Calculated properties

[HSE06] diamond cubic Si, Cl_Si, q = 0, S = 1/2, approximately C1 symmetry (remark: may be spin-contaminated): net spin on all the Cl atoms = 0.06 electrons, net spin on all the Si atoms = 0.94 electrons
[PBEsol on HSE06 geometries] monoclinic ZrO2 (P2_1/c, no. 14), nearest-neighbor N_O–Cl_O pair, +1 charge state, spin-1/2, at O sites with 3 and 3 Zr neighbors at average distances of 2.09 and 2.09 Å respectively, near-C1 symmetry (remark: this charge is never the stable one): net spin on all the Cl atoms = 0.00 electrons, net spin on all the N atoms = 0.78 electrons, net spin on all the O atoms = 0.22 electrons, net spin on all the Zr atoms = 0.00 electrons